Computed values

According to PBE, AuCsO2 [P63/mmc] (remark: doubtful: it includes the strain energy of another functional's geometry) has a formation energy of -0.5 eV/atom. At the PBEsol level, AsNbS4 [I-4] shows a formation energy of -0.3 eV/atom.